Computed values

## monoclinic Ge3In4P4Si (Cm)
PBEsol results
remark: without LO-TO splitting
maximum zone-center phonon frequency (no LO-TO splitting): 363 1/cm

## orthorhombic BrF3K2Pd (Amm2)
SevenNet-0 (machine-learned potential) results
bulk modulus B0: 18 GPa

## CaZn3V2O8 (R-3m)
r2SCAN results
net magnetic moment μ: 0.14 μB/atom

## monoclinic AcLaS2Se2Tl2 (P2/m)
PBEsol results
bulk modulus B0: 41 GPa

## cubic Au3TaTe4 (P-43m)
PBEsol results
static εr: 11.8

## orthorhombic Mo3N4W (Cmm2)
r2SCAN results
N(E) within ~0.2 eV of EF: 0.535 states/eV per atom

## hexagonal Ga3RhSi2Y3 (P-62m)
PBEsol results
bulk modulus B0: 105 GPa

## AuZn2AlTe4 (I-42m), on the lattice of AgZn2AlTe4
optPBE-vdW results
remark: without LO-TO splitting
maximum zone-center phonon frequency (no LO-TO splitting): 291 1/cm